An atomically thin sheet of trigonal ordered PtSSe0.5Te0.5 [No. 156] (3-layer stack) was studied in LDA (remark: doubtful), where its electron work function equals 5.51 eV.
Within PBEsol, CaGe2Sn3O6 [Cm] is found to have an E_form of -1.51 eV per atom.